According to harmonic transition-state theory on r2SCAN+rVV10//rev-vdW-DF2, the reaction SiO* → O* + Si* on Mo(110) precovered with 10.7 O per nm² (1.12 nm² cell) (remark: the same calculation in rev-vdW-DF2 missed its lab check on clean surfaces' barriers; the layer has a lower arrangement that the search missed; the saddle has no imaginary mode on a rigid slab; the layer rearranges into a higher form than its reference, and a lower one may exist; any barrier to entering the layer is left out) has a log10 of the reactive sticking probability at 300 °C, assuming no blocking by the layer of 0.0.